{"formula": "Bi₂HoO₄Cl", "sg": "P4/mmm, tetragonal", "case": "T = 300 K", "xc": "r²SCAN", "κL along a [W/m-K]": 9.4, "lattice thermal conductivity along [010] [W/m-K]": 9.4, "lattice thermal conductivity κl in the c direction [W/m-K]": 1.2}